First-principles data

compound	space group	system	theory	remark	result
Ru	Fm$\bar{3}$m	decohesion between adjacent (100) planes, fracture between adjacent planes of atoms initially 1.89 Å apart	r2SCAN	r2SCAN probably overstates the clean faces' magnetism	largest magnetic moment on any atom after rigid separation by 1.9 Å 0.70 μ_B; largest magnetic moment on any atom after rigid separation by 2.6 Å 0.84 μ_B; largest magnetic moment on any atom after rigid separation by 3.6 Å 0.90 μ_B; maximum atomic moment m$_{max}$ in the large-separation limit of rigid cleavage 0.91 μ_B
MoSi2	I4/mmm	free-standing 0.46 nm diameter [100] nanowire, 4 atoms per repeat, as Mo2Si2	RPBE on rescaled r²SCAN geometries	functionals differ widely on its moments	highest atom-resolved magnetic moment 0.00 μ_B